Computed values

- FeGa2Se4 (P-42m): LAK (remark: not the ground state) total magnetic moment per atom 0.57 μB per atom
- rhombohedral Zn<sub>5</sub>S<sub>2</sub>Se<sub>2</sub>Te (R3m, #160), ε<sub>biax</sub> = +3% in the (10-10) plane, all other strains zero: r2SCAN frequency of the lowest Γ-point optical mode (negative values denote imaginary frequencies) 37.25 cm-1
- monoclinic ordered InP<sub>0.5</sub>As<sub>0.5</sub> (C2/m, #12): r2SCAN (remark: without LO-TO splitting) highest optical phonon frequency at Γ 446 cm-1
- monoclinic HfRbCsCl<sub>2</sub>I<sub>4</sub> (Cm, #8): r²SCAN+D3(BJ) enthalpy of formation -1.89 eV per atom
- MgHg2Te3 (Imm2): OFR2 hole effective mass (harmonic mean over directions) 0.135 m0
- orthorhombic WZr<sub>3</sub>Si<sub>2</sub> (Fmm2, #42): PET-OMAD-S (machine-learned potential) frequency of the lowest Γ-point optical mode (negative values denote imaginary frequencies) 106.6 cm-1
- tetragonal Ga<sub>3</sub>AgCa (I-4m2, #119): PET-OMat-S (machine-learned potential) cell volume per atom 20.6 A^3/atom
- monoclinic AlSBr (C2/m, #12): HSE06+BSE ground-state direct-exciton binding energy 0.890 eV, index of refraction at 589 nm (excitons included) 2.034
- cubic Ir<sub>4</sub>ScSr (F-43m, #216): HSE06 theoretical band gap 0.00 eV
- tetragonal Sc<sub>2</sub>O<sub>2</sub>ClBr (P4mm, #99): PBEsol cell volume per atom 17.3 A^3/atom
- cubic MoHf<sub>3</sub>C<sub>4</sub> (Pm-3m, #221): PBEsol enthalpy of formation -0.72 eV per atom
- cubic RuMoTi<sub>2</sub> (Fm-3m, #225): LDA enthalpy of formation -0.40 eV per atom
- rhombohedral BiCa<sub>2</sub>ScO<sub>6</sub> (R3, #146), applied [0001]–[11-20] shear of +2.25%: r2SCAN elastic strain energy 1.536 meV per atom, σ<sub>shear</sub> 1.654 GPa
- RuGe2 (C2/m), +1% uniaxial strain along [100]: r2SCAN mean density of states in a window of roughly ±0.2 eV centred on E<sub>F</sub> 0.162 states/eV per atom, elastic strain energy 1.300 meV per atom, uniaxial stress (tension positive) 2.842 GPa
- tetragonal Rh<sub>2</sub>WMg (P4/mmm, #123): WC cell volume per atom 14.8 A^3/atom
- hexagonal CuRu<sub>2</sub> (P-6m2, #187): r2SCAN enthalpy of formation 0.18 eV per atom